First-principles data

- (110) zinc-blende GaP surface, 5.8 Å thick film: revPBE theoretical smallest direct gap 0.865 eV; vs measured: bulk GaP (F-43m): smallest direct gap = 2.89 eV
- TiNbO4 (space group I-4m2), (100) surface, 3.9 Å film: GGA-PBEsol surface energy 0.6 J/m2
- TaWN2 (space group P3m1): LDA volume 12 Å³/atom
- (11-20) IrRu surface (space group R-3m, #166), 6.7 Å thick film: GGA-PBE work function 4.4 eV
- Al2PAs (space group Cm, #8), substitutional germanium on the arsenic site (Ge_As) (site 2 of 2), 1 of 12 replaced: GGA-PBE lattice constant a 13.20 Å, lattice constant b 3.950 Å, lattice constant c 6.916 Å, mean distance from the doped site to its 4 nearest neighbours 2.474 Å, change in volume per atom 0.235 %
- Ge4Se3S, sheet: revPBE electron affinity 3.2 eV
- In3Se2S (space group Cm), sheet, 2 layers: SevenNet-0+D3(BJ) (machine-learned potential) cleavage energy 0.3 J/m2
- CSi7 (space group Pm, #6): PW91 theoretical band gap 0.0 eV